Calculated properties

DFT-r2SCAN run on Pd3PtGe2 [C2/c] finished: volume per atom = 16 Å^3/atom
DFT (LDA) run on As₃Ga₃InP [P3m1, no. 156], Te-on-P substitution, site fraction 1/4 (remark: doubtful: it includes the strain energy of another functional's geometry) finished: substitution energy E_sub = 0.6 eV
DFT-r2SCAN run on PtSiZr [P6̄2m, no. 189] finished: calculated band-gap energy = 0.0 eV
PET-OMat-S (machine-learned potential) run on Ag₃Cd₂Ge₂LiSe₆Te₂ [P1, no. 1] finished: bulk modulus K = 38 GPa
DFT (LDA) run on Ba₃HfP₆Zr₂ [C2/m, no. 12] (remark: doubtful: it includes the strain energy of another functional's geometry) finished: E_form = -1.2 eV/atom
EV93 run on AlZn₇ [Fm3̄m, no. 225] finished: average DOS within approximately ±0.4 eV of the Fermi level = 0.304 states/eV per atom
DFT-PBEsol run on AlO₄W [C2/m, no. 12], Be-on-Al substitution, site fraction 1/6 finished: substitution energy E_sub = 2.8 eV
SCAN+rVV10 run on MoP₃TaW [P6̄m2, no. 187], Zr-on-Ta substitution (site 1 of 2), site fraction 1/6 (remark: doubtful: it includes the strain energy of another functional's geometry) finished: substitution energy E_sub = -0.8 eV
DFT (LDA) run on Au₄Cu₃Ni [Pmmm, no. 47], neutral Ni vacancy defect, periodic cell with 32 atoms finished: average DOS within approximately ±0.4 eV of the Fermi level = 0.441 states/eV per atom
HSE06+D3(BJ) run on Ta2Nb2MoSe10 [R3m], neutral Ta vacancy (site 2 of 2), 45-atom cell, from the pure elements (remark: doubtful: it includes the strain energy of another functional's geometry) finished: defect formation enthalpy ΔH_f = 5.3 eV
DFT-HSE06 run on L-FMg₂N, (001) surface, 5.0 Å thick film finished: calculated smallest valence-to-conduction band gap at the same k-point = 2.771 eV
HISS run on Cr3Fe3GeAs2 [P-62m], (10-10) surface, 20.4 Å film (remark: doubtful) finished: work function φ = 4.2 eV
HSEsol run on F₆Li₂Te [P3̄1m, no. 162], (112̄0) surface, 10.1 Å thick film (remark: doubtful: it includes the strain energy of another functional's geometry) finished: surface energy γ = 0.1 J m⁻²
rMS-RPBEl run on AsLa₂Pd [Cmcm, no. 63], (001) surface, 8.7 Å thick film finished: work function φ = 2.7 eV
MS1 run on As₂BaNbRh [I4̄m2, no. 119], (100) surface, 12.2 Å thick film (remark: doubtful: it includes the strain energy of another functional's geometry) finished: surface energy γ = 1.2 J m⁻²
rMS-RPBEl run on CaPd12Sn3 [P4/mmm] (remark: doubtful: it includes the strain energy of another functional's geometry) finished: E_form = -0.5 eV/atom
N12-SX run on AsNdO₄ [I4₁/a, no. 88] finished: largest local spin magnetic moment μ_spin = 2.848 μB
DFT-PBEsol run on ScSnTe [P4/nmm, no. 129], (101) surface, 11.1 Å thick film finished: surface energy γ = 0.8 J m⁻²
HSE12s run on BaBi₄Br₂O₆ [I4/mmm, no. 139], N-on-O substitution (next to 2 Bi), site fraction 1/12 finished: average DOS within approximately ±0.4 eV of the Fermi level = 0.095 states/eV per atom
DFT-r2SCAN run on Al₂O₅V [Cmcm, no. 63], (001) surface, 9.6 Å thick film finished: total magnetic moment per atom = 0.1 μB per atom
HISS run on NiRuSb₂Ti₂ [I4̄2d, no. 122] finished: calculated smallest valence-to-conduction band gap at the same k-point = 0.903 eV
r²SCAN+rVV10 run on BaIrGe3 [I4mm], As substituting for Ge (4-fold site), 1 in 15 finished: average DOS within approximately ±0.4 eV of the Fermi level = 0.345 states/eV per atom
HISS run on CaBSi [P-6m2], (11-20) surface, 10.6 Å film finished: average DOS within approximately ±0.2 eV of the Fermi level = 0.278 states/eV per atom
PET-OMat-S (machine-learned potential) run on AgLi₃Sc₄Se₈ [I4̄, no. 82] finished: E_form = -1.4 eV/atom
MACE-MPA-0 (machine-learned potential) run on Cu₃Ni₃Ti₂ [R32, no. 155] finished: bulk modulus K = 160 GPa
rev-vdW-DF2 run on Ga₂InSeTe₂ [Cm, no. 8], 2D sheet, 1 monolayer finished: orientationally averaged effective hole mass (harmonic average) = 0.455 mₑ
AM05 run on Ag₆SbSn [P4/mmm, no. 123], neutral Sn vacancy defect, 32 atoms per supercell, pure elements as reference (remark: doubtful: it includes the strain energy of another functional's geometry) finished: defect formation enthalpy ΔH_f = 1.5 eV
DFT-PBEsol run on CuSn2As3 [Cc] finished: volume per atom = 25 Å^3/atom
DFT-PBEsol run on La4Pd2Sn5 [C2/m] finished: average DOS within approximately ±0.4 eV of the Fermi level = 0.530 states/eV per atom, Voigt–Reuss–Hill shear modulus = 34.97 GPa, VRH Young's modulus = 90.27 GPa, Hill-averaged Poisson ratio = 0.290, polycrystalline longitudinal elastic wave velocity v_l = 3.905 km/s, transverse acoustic velocity v_T in polycrystalline form = 2.122 km/s
DFT-r2SCAN run on Ag₃F₆K [Cmmm, no. 65] finished: density ρ = 4.830 g/cm3, mean nearest-neighbor separation = 2.173 Å, unit-cell edge length a = 7.870 Å, b-axis lattice constant = 11.60 Å, average bond length from F to its 2 closest atoms = 2.198 Å
DFT-HSE06 run on HfSe₃Sn [P2₁/m, no. 11], 2D sheet, 1 monolayer finished: ionization potential = 5.3 eV
PET-OMat-S (machine-learned potential) run on AgBr₅ClCsRu [P1, no. 1] finished: bulk modulus K = 10 GPa